Computed values

Na2Al2OSe3 in C2 / HISS / softest optical mode frequency at q = 0 (negative if unstable) 65.27 cm⁻¹
Cs3TaS2Se2 in Fmm2 / MACE-MPA-0 (machine-learned potential) / softest optical mode frequency at q = 0 (negative if unstable) 30.07 cm⁻¹
Cd2GeSiN4 in I-4 / r2SCAN+D3(BJ)-ATM / softest optical mode frequency at q = 0 (negative if unstable) 123.5 cm⁻¹ / mean clamped-ion dielectric constant 5.655 / directionally averaged long-wavelength refractive index 2.378 / birefringence (ne − no) -0.048
yttrium dialuminide in P6/mmm, +2% (0001) biaxial strain, out-of-plane dimension fixed / HSE06 / softest optical mode frequency at q = 0 (negative if unstable) 155.8 cm⁻¹
niobium disilicide in Cmcm / PBEsol / softest optical mode frequency at q = 0 (negative if unstable) 110.9 cm⁻¹
TaZrCrRu in P4mm, on the lattice of TaNbCrRu / MACE-MPA-0 (machine-learned potential) / softest optical mode frequency at q = 0 (negative if unstable) 96.17 cm⁻¹
SrPbSO6 in P312 / LDA / softest optical mode frequency at q = 0 (negative if unstable) 58.85 cm⁻¹ / mean clamped-ion dielectric constant 4.266 / directionally averaged long-wavelength refractive index 2.066
Y2InCu3O6 in C2/m, under 12 GPa pressure / PBEsol / softest optical mode frequency at q = 0 (negative if unstable) -83.43 cm⁻¹ / mean clamped-ion dielectric constant 5.369 / directionally averaged long-wavelength refractive index 2.317